Simulation summary

HSE06 + spin-orbit coupling gives holes in the valence band of IrPTe (#198) an absolute Seebeck coefficient S(T = 300 K) at doping level N = 1e+18 cm⁻³ of 512 μV K⁻¹, an absolute Seebeck coefficient S(T = 300 K) at doping level N = 1e+19 cm⁻³ of 316 μV K⁻¹, an absolute Seebeck coefficient S(T = 300 K) at doping level N = 1e+20 cm⁻³ of 141 μV K⁻¹ and an absolute Seebeck coefficient S(T = 300 K) at doping level N = 1e+21 cm⁻³ of 48 μV K⁻¹. r²SCAN gives FeGa2S4 (I-42m) a root mean square atomic displacement (Fe, ∥ c, 298 K) of 0.089 angstrom, an rms vibrational amplitude of iron in a direction perpendicular to c at 298 K of 0.107 angstrom, a root mean square atomic displacement (Ga, ∥ c, 298 K) of 0.100 angstrom, an rms vibrational amplitude of gallium in a direction perpendicular to c at 298 K of 0.091 angstrom, a root mean square atomic displacement (S, ∥ c, 298 K) of 0.095 angstrom and an rms vibrational amplitude of sulfur in a direction perpendicular to c at 298 K of 0.097 angstrom. r2SCAN and r2SCAN+rVV10 gives SiSeS (#46) a static dielectric constant ε_0 of 5.5. r²SCAN gives Sr2ZnWO6 (P21/c) an upper limit of the phonon spectrum of 840 1/cm, a phonon band centre of 310 1/cm, a Debye temperature θ_D from the average phonon frequency of 594 K, a width of the largest phonon bandgap of 99 1/cm, a zero-point vibrational energy of 57.6 meV per atom and a constant-volume specific heat capacity at 298 K of 0.386 kJ/(kg K). r²SCAN predicts that 24R-SiC (R3m) (at 600 K) has a phonon thermal conductivity in the a direction inside one 100 nm grain of 68 W m⁻¹ K⁻¹, a b-axis lattice thermal conductivity of a single 100 nm grain of 68 W m⁻¹ K⁻¹ and a lattice thermal conductivity along the c axis within a single 100 nm grain of 47 W m⁻¹ K⁻¹. PBEsol + spin-orbit coupling predicts that Hf2ZrC2 (R-3m) has an a-axis resistivity at 300 K of 18 μΩ-cm and a resistivity ρ_c at T = 300 K of 32 μΩ-cm. r2SCAN + spin-orbit coupling gives Ba₃Hf₂Se₇ (#139) (remark: The undoped crystal's own electrons and holes change the coefficient by 10 μV/K or more up to 10¹⁸ per cm³ at 600 K and up to 10¹⁹ at 900 K, and the second set's often at heavier doping and lower temperature too. Those values, of which some even have their sign reversed, hang on the gap, and on giving electrons and holes the same relaxation time. r2SCAN usually makes a gap too narrow. HSE06 gives these bands a gap of 0.94 eV) an intrinsic S_aa(300 K) of -847 μV K⁻¹, an intrinsic S_aa(600 K) of -485 μV K⁻¹, an intrinsic S_aa(900 K) of -337 μV K⁻¹, an intrinsic c-axis thermopower at 300 K of 1224 μV K⁻¹, an intrinsic c-axis thermopower at 600 K of 723 μV K⁻¹ and an intrinsic c-axis thermopower at 900 K of 561 μV K⁻¹. PBEsol+U predicts that tetragonal Ba₂YCu₃O₆ has a position of the strongest infrared absorption band of 592 1/cm, an intensity of the strongest IR band of 1988 km/mol, a total integrated IR intensity of 7245 km/mol and a maximum polar-mode LO frequency ω_LO of 648 1/cm. r²SCAN gives Y2HfS5 (Pnma) an isotropic average of the static dielectric tensor of 17.8, a mean polar optical phonon energy of 38 meV and a mean energy of the phonon modes ⟨E_ph⟩ of 26 meV. r2SCAN + spin-orbit coupling predicts that electron transport in BiAs₃S₆ (#11) (remark: The undoped crystal's own electrons and holes change the coefficient by 10 μV/K or more up to 10¹⁸ per cm³ at 900 K, and the second set's often at heavier doping and lower temperature too. Those values hang on the gap, and on giving electrons and holes the same relaxation time. r2SCAN usually makes a gap too narrow. HSE06 gives these bands a gap of 1.26 eV) has a (S²σ/τ)_max at T = 300 K of 7.8 ×10¹⁰ W/(m K² s), a (S²σ/τ)_max at T = 600 K of 13 ×10¹⁰ W/(m K² s) and a (S²σ/τ)_max at T = 900 K of 19 ×10¹⁰ W/(m K² s). r²SCAN predicts that MgInGaS₄ (#82) (at T = 600 K) has a median mean free path of heat-carrying phonons of 43 nm, a median group velocity v_g of the heat carriers of 2.3 km/s and a κ-weighted median phonon relaxation time of 15 ps. r²SCAN predicts that SiO₂ (#20) has an elastic compliance S11 at 0 K of 18.0 1/TPa, an elastic compliance S22 at 0 K of 13.6 1/TPa, an elastic compliance S33 at 0 K of 17.9 1/TPa, an elastic compliance S12 at 0 K of -0.67 1/TPa, an elastic compliance S13 at 0 K of 7.14 1/TPa and an elastic compliance S23 at 0 K of -4.86 1/TPa.